First-principles data

compound, space group, functional, "E_onset (direct absorption, α = 1/μm) [eV]", theoretical absorption onset energy minus bandgap [eV], "E_onset (direct absorption, α = 10/μm) [eV]", α_dir(589 nm) [per μm], maximum theoretical PV efficiency for a 0.5-micrometer-thick absorber (direct absorption only) [%]
TaLaSr2N4, "Pmn21, No. 31", r2SCAN shifted to the HSE06 gap, 3.16, 0.38, 3.55, 0.00, 3.0
NaInSe2O6, "Pnma, No. 62", r2SCAN shifted to the HSE06 gap, 5.36, 0.39, 5.75, 0.00, 0.0